Computed values

Q: What does DD-PBE0 on HSE06 geometries give for Cl on C's site next to vanadium (V, which isn't a vacancy) on Si's site in 4H-SiC in P63mc (4H polytype, charge +3, spin 1/2, on the quasi-cubic site of C and the quasi-cubic site of Si, about Cs symmetry, nucleus: Cl with 3 Si at 2.30 to 2.31 Å and 1 V at 2.47 Å, part of the defect, 2.47 Å from the atom with the most spin) (remark: the isotropic part lacks core polarization)?
A: The isotropic ³⁵Cl hyperfine coupling a is -4.00 MHz and the axial ³⁵Cl hyperfine coupling b (A∥ = a + 2b) is -0.55 MHz.

Task: estimate the PBEsol on HSE06 geometries result for Ca on Al's site next to Cl on O's site in alpha-Al2O3 in R-3c (charge +2, spin 1, about C1 symmetry, nucleus: Cl with 3 Al at 2.14 to 2.25 Å and 1 Ca at 2.50 Å, part of the defect, 6.03 Å from the atom with the most spin) (remark: the isotropic part lacks core polarization; in a test radical the isotropic part was over 25% off the all-electron value).
Answer: isotropic ³⁵Cl hyperfine coupling a 0.78 MHz and axial ³⁵Cl hyperfine coupling b (A∥ = a + 2b) 1.77 MHz

Task: estimate the HSE result for the complex formed by Ca incorporated on the Zr sublattice and Cl incorporated on the O sublattice (CaZr–ClO) in monoclinic zirconium(IV) oxide in P2₁/c, no. 14 (charge -2, spin 1/2, on the O site with 3 Zr at a mean 2.09 Å, about C1 symmetry, nucleus: Cl with 2 Zr at 2.44 to 2.47 Å, 3 O at 2.62 to 2.78 Å and 1 Ca at 2.66 Å, part of the defect, 2.47 Å from the atom with the most spin) (remark: the isotropic part lacks core polarization; in a test radical the isotropic part was over 25% off the all-electron value).
Answer: isotropic ³⁵Cl hyperfine coupling a -2.32 MHz and axial ³⁵Cl hyperfine coupling b (A∥ = a + 2b) -0.38 MHz